DFT results

DFT-r2SCAN predicts that interstitial He in rock-salt InP (Fm-3m) has a binding energy of an extra helium atom to the host lattice of -1.83 eV, a relaxation volume Ω_rel of an interstitial helium atom of 8.4 Å3 and a M_tot(host cell + one He atom) − M_tot(host cell) of 0.00 μ_B.